First-principles data

At the r²SCAN level, an In atom (with a share of the trapped electrons; neighbours O at 2.13, 2.29 and 2.50 Å; nearest metal Zn at 3.02 Å; 3.78 Å from the defect) at interstitial H (charge -1; as a hydroxyl; nearest metals Zn at 2.5 Å, In at 2.7 Å, In at 2.9 Å, Zn at 3.0 Å and In at 3.4 Å) in amorphous InGaZnO4 of low density (5.24 g/cm³) (remark: not checked against measurements; a learned potential made the glass; the structure isn't a minimum in HSE06; it may ionize in a larger cell; metals trap two of the electrons, and in HSE06 such forms are almost never as stable as charge +1; without the cell's charged background, about 0.2 eV higher per unit of positive charge; with the core hole its sign may differ) shows an initial-state In 1s binding-energy shift (relative to its element's mean in the defect-free film) of -0.37 eV and an initial-state In 1s binding-energy shift (relative to the same atom without the defect) of -0.83 eV.
According to r²SCAN, an In atom (neighbours O at 2.12, 2.12, 2.13 and 2.18 Å; H at 1.80 Å; nearest metal Ga at 3.12 Å; 1.8 Å from the defect) at interstitial H (charge -1; as H on metal; nearest metals In at 1.8 Å, In at 2.0 Å, Ga at 2.8 Å, In at 3.0 Å and Ga at 3.1 Å) in a-In-Ga-O (cation ratio In:Ga = 3:1) (remark: not checked against measurements; a learned potential made the glass; usually not the lowest form at this charge; without the cell's charged background, about 0.2 eV higher per unit of positive charge; with the core hole its sign may differ) has an initial-state In 1s binding-energy shift (relative to its element's mean in the defect-free film) of 0.03 eV and an initial-state In 1s binding-energy shift (relative to the same atom without the defect) of -0.51 eV.
At the r²SCAN level, an In atom (bonded to 5 O; 2.83 Å from the defect) at interstitial H (charge -1; as H on metal; nearest metals In at 1.8 Å, In at 2.0 Å, In at 2.8 Å, In at 3.2 Å and In at 3.3 Å) in non-crystalline In2O3 (remark: not checked against measurements; a learned potential made the glass; usually not the lowest form at this charge; without the cell's charged background, about 0.2 eV higher per unit of positive charge; with the core hole its sign may differ) shows an initial-state In 1s binding-energy shift (relative to its element's mean in the defect-free film) of 0.66 eV and an initial-state In 1s binding-energy shift (relative to the same atom without the defect) of 0.24 eV.
According to r²SCAN, an In atom (bonded to 5 O; 2.90 Å from the defect) at interstitial H (charge +1; as a hydroxyl; nearest metals In at 2.6 Å, In at 2.7 Å, Zn at 2.9 Å, In at 2.9 Å and In at 3.1 Å) in a-In–Ga–Zn–O with cation ratio In:Ga:Zn = 3:1:1 (remark: not checked against measurements; a learned potential made the glass; without the cell's charged background, about 0.2 eV higher per unit of positive charge; with the core hole its sign may differ) has an initial-state In 1s binding-energy shift (relative to its element's mean in the defect-free film) of 0.07 eV and an initial-state In 1s binding-energy shift (relative to the same atom without the defect) of -0.03 eV.
At the r²SCAN level, an In atom (bonded to 5 O; to 6 O without the defect; 2.68 Å from the defect) at interstitial H (charge -1; as a hydroxyl; nearest metals In at 2.7 Å, In at 2.8 Å, In at 2.9 Å, Ga at 2.9 Å and Ga at 2.9 Å) in amorphous In-Ga-Zn oxide (In:Ga:Zn = 2:1:1) (remark: not checked against measurements; a learned potential made the glass; metals trap two of the electrons, and in HSE06 such forms are almost never as stable as charge +1; includes a lasting rearrangement of the glass; without the cell's charged background, about 0.2 eV higher per unit of positive charge; with the core hole its sign may differ) shows an initial-state In 1s binding-energy shift (relative to its element's mean in the defect-free film) of 0.43 eV and an initial-state In 1s binding-energy shift (relative to the same atom without the defect) of 0.52 eV.
According to r²SCAN, an In atom (neighbours O at 2.12, 2.12, 2.22, 2.23 and 2.41 Å; H at 1.78 Å; nearest metal Ga at 3.33 Å; 1.78 Å from the defect) at an O vacancy holding two H (charge 0; as two H on metals; the missing O was bonded to 3 In; nearest metals In at 2.0 Å, In at 2.2 Å, In at 2.3 Å, Ga at 3.0 Å and Zn at 3.1 Å) in a-In–Ga–Zn–O with cation ratio In:Ga:Zn = 4:2:3 (remark: not checked against measurements; a learned potential made the glass; with the core hole its sign may differ) has an initial-state In 1s binding-energy shift (relative to its element's mean in the defect-free film) of 0.12 eV and an initial-state In 1s binding-energy shift (relative to the same atom without the defect) of 0.21 eV.
According to r²SCAN, an In atom (with a share of the trapped electrons; neighbours O at 2.03, 2.17 and 2.17 Å; nearest metal In at 2.67 Å; 4.28 Å from the defect) at interstitial H (charge -1; as a hydroxyl; nearest metals Zn at 2.5 Å, Ga at 2.6 Å, Zn at 2.6 Å, Zn at 2.6 Å and In at 2.7 Å) in a-In–Ga–Zn–O with cation ratio In:Ga:Zn = 3:1:2 (remark: not checked against measurements; a learned potential made the glass; it may ionize in a larger cell; metals trap two of the electrons, and in HSE06 such forms are almost never as stable as charge +1; includes a lasting rearrangement of the glass; without the cell's charged background, about 0.2 eV higher per unit of positive charge; with the core hole its sign may differ) has an initial-state In 1s binding-energy shift (relative to its element's mean in the defect-free film) of 0.31 eV and an initial-state In 1s binding-energy shift (relative to the same atom without the defect) of 0.08 eV.
At the r²SCAN level, an In atom (bonded to 5 O; to 6 O without the defect; 2.82 Å from the defect) at interstitial H (charge +1; as a hydroxyl; nearest metals In at 2.6 Å, Zn at 2.6 Å, In at 2.7 Å, In at 2.8 Å and Ga at 3.2 Å) in a-In–Ga–Zn–O with cation ratio In:Ga:Zn = 4:1:1 (remark: not checked against measurements; a learned potential made the glass; without the cell's charged background, about 0.2 eV higher per unit of positive charge; with the core hole its sign may differ) shows an initial-state In 1s binding-energy shift (relative to its element's mean in the defect-free film) of 0.40 eV and an initial-state In 1s binding-energy shift (relative to the same atom without the defect) of 0.07 eV.